crystal & symmetry & case & functional & remark & mean size of an atom's magnetic moment [μB] & largest size of an atom's magnetic moment [μB] \\
\hline
dinickel silicide & Pnma & nickel atoms randomly occupying silicon lattice sites, defect concentration 36% on the Si sublattice, 12.0 per 100 sites overall, FM starting configuration & PBEsol & a cell changed shape, which a film might not allow & 0.01 & 0.13 \\
amorphous-phase Ni$_{5}$Al$_{3}$ & - & quenched from the melt, started from a ferromagnetic spin configuration & PBEsol & a learned potential made the glass & 0.00 & 0.00 \\